formula & system & theory & remark & result \\
\hline
OH-terminated amorphous Al$_2$O$_3$ (7.2 OH nm⁻²) & reaction C4H10O3P* + H2O → BuPO3H2 + OH* at a full inhibitor layer of butylphosphonic acid (bound by BuPO3H2 + OH* → PC4H10O3* + H2O; 5.4 per nm²), 1.11 nm² cell & r2SCAN+rVV10 & this method missed its lab check on layers' densities and losses; one patch of a glass that a learned potential made; the reference surface relaxed to a lower form; the slab has a lower form & E$_{TS}$ − E$_{IS}$, with the adsorbed state as initial state (IS) 0.98 eV; transition-state energy relative to the separated reactants 0.54 eV \\
distorted cubic TaN(100), bare & reaction BuSH → SBu* + H* (by S-H scission, on the surface's metal atoms; BuSH = butanethiol), 1.54 nm² cell, gas at 10 Pa & transition-state theory on r2SCAN+rVV10 & this method missed its lab check on sticking probabilities; a structure isn't fully relaxed; its electronic state is in doubt; the ideal slab's distortion is peculiar to this cell & lg(r$_{net}$ / s⁻¹) per site, competing pathways excluded, T = 150 °C 4.4; lg(r$_{net}$ / s⁻¹) per site, competing pathways excluded, T = 250 °C 4.4; lg(r$_{net}$ / s⁻¹) per site, competing pathways excluded, T = 350 °C 4.3; lg(r$_{net}$ / s⁻¹) per site, competing pathways excluded, T = 450 °C 4.3 \\